DFT results

When Sc3Hf2ZrIr6 (No. 65) is calculated with optB88-vdW (remark: doubtful: it includes the strain energy of another functional's geometry), the formation energy referenced to the P4/mmm phases of ScHfIr2 and ScZrIr2 is 1.558 meV per atom.